[DFT (r2SCAN)] trigonal Hg1 S2 Se1 Zn2(11-20) surface (space group P3m1, no. 156), thickness t = 9.9 Å: γ_surf = 0.3 J/m2
[HSEsol] tetragonal Ca1 Cu2 La2 O6(1 0 1) surface (space group I4/mmm, no. 139), thickness t = 3.7 Å (remark: doubtful: it includes the strain energy of another functional's geometry): γ_surf = 1.0 J/m2
[hybrid DFT (HSE06)] tetragonal Ir3 Si1(1 0 1) surface (space group I4/mcm, no. 140), thickness t = 6.6 Å (remark: doubtful: it includes the strain energy of another functional's geometry): γ_surf = 2.6 J/m2
[r²SCAN+rVV10] tetragonal Co1 Ga2(1 0 0) surface (space group I4/mmm, no. 139), thickness t = 4.0 Å: γ_surf = 1.5 J/m2
[PET-MAD-S 1.6 (machine-learned potential)] cubic Mg1 Sn1 Sr2(1 1 0) surface (space group Fm-3m, no. 225), thickness t = 8.5 Å: γ_surf = 0.6 J/m2
[HSEsol] Cs2GeI4 (space group I4/mmm), (100) surface, 14.5 Å film (remark: doubtful: it includes the strain energy of another functional's geometry): γ_surf = 0.1 J/m2
[DFT (r2SCAN)] tetragonal Au2 Sr1 Zn2(1 0 0) surface (space group I4/mmm, no. 139), thickness t = 4.2 Å: γ_surf = 0.9 J/m2
[SevenNet-l3i5 (machine-learned potential)] tetragonal NaZnAsO4 (sodium zinc arsenate) (space group I-4, no. 82), (1 0 0) slab, thickness t = 10.2 Å: γ_surf = 0.5 J/m2
[hybrid DFT (HSE06)] NiCuZnAl (space group P4mm), (110) surface, 8.2 Å film (remark: doubtful: it includes the strain energy of another functional's geometry): γ_surf = 1.4 J/m2
[DFT (r2SCAN)] orthorhombic Ag2 Ge1 S1 Te2(0 1 0) surface (space group Cmc2_1, no. 36), thickness t = 3.6 Å: γ_surf = 0.2 J/m2
[SevenNet-0 (machine-learned potential)] monoclinic Ca5 O6 Zn1(0 1 0) surface (space group C2/m, no. 12), thickness t = 14.9 Å: γ_surf = 1.2 J/m2
[DFT (r2SCAN)] tetragonal Ru3 Sc4 Si1(1 1 0) surface (space group P4/mmm, no. 123), thickness t = 11.4 Å: γ_surf = 1.9 J/m2
[SevenNet-0 (machine-learned potential)] monoclinic ordered Hf0.5Zr0.5N(0 1 0) surface (space group C2/m, no. 12), thickness t = 7.9 Å: γ_surf = 2.0 J/m2
[r²SCAN+SOC] Zr4CuAs (space group P4/mcc), (101) surface, 8.3 Å film (remark: doubtful: it includes the strain energy of another functional's geometry): γ_surf = 1.7 J/m2
[r²SCAN+SOC] tetragonal B1 Ca1 N1 Pd1(1 0 0) surface (space group P4/nmm, no. 129), thickness t = 5.6 Å (remark: doubtful: it includes the strain energy of another functional's geometry): γ_surf = 1.4 J/m2
[DFT (r2SCAN)] rhombohedral Mg1 N2 Ti1(10-10) surface (space group R-3m, no. 166), thickness t = 5.2 Å: γ_surf = 2.9 J/m2
[DFT (r2SCAN)] tetragonal Hf1 Mo1 Pd1 Ti1(1 1 0) surface (space group P4mm, no. 99), thickness t = 6.8 Å: γ_surf = 2.2 J/m2
[DFT (PBEsol)] hexagonal Co5 Ge3(10-11) surface (space group P6_3/mcm, no. 193), thickness t = 5.6 Å: γ_surf = 1.9 J/m2
[DFT (PBEsol)] rhombohedral La2 Rh1(11-20) surface (space group R-3m, no. 166), thickness t = 6.4 Å: γ_surf = 1.0 J/m2
[hybrid DFT (HSE06)] orthorhombic O1 Sc4(1 1 0) surface (space group Cmce, no. 64), thickness t = 8.4 Å (remark: doubtful: it includes the strain energy of another functional's geometry): γ_surf = 1.5 J/m2
[DFT (PBEsol)] trigonal Ba1 Ga2 Ge2(10-11) surface (space group P-3m1, no. 164), thickness t = 10.0 Å: γ_surf = 0.4 J/m2
[MEAM (force field)] monoclinic Ni2 Pt1(0 1 0) surface (space group C2/m, no. 12), thickness t = 5.5 Å: γ_surf = 2.0 J/m2
[DFT (PBEsol)] tetragonal Mg4 O5 V1(0 0 1) surface (space group I4/m, no. 87), thickness t = 8.5 Å (remark: not the ground state): γ_surf = 1.1 J/m2
[hybrid DFT (HSE06)] hexagonal Ru2 Y1(10-10) surface (space group P6_3/mmc, no. 194), thickness t = 9.0 Å (remark: doubtful: it includes the strain energy of another functional's geometry): γ_surf = 2.0 J/m2